GGA-PBEsol run on rhombohedral PbHg2ZnS4 (space group R3m) finished: hole conductivity effective mass (directional harmonic mean) = 0.364 m₀
r²SCAN run on tetragonal MoTiAl2 (space group P4/mmm) (remark: doubtful: differences from other cells or methods may come from unequal k-meshes, smearings or other settings; without LO-TO splitting) finished: highest phonon wavenumber at q = 0 (without LO–TO splitting) = 362 cm^-1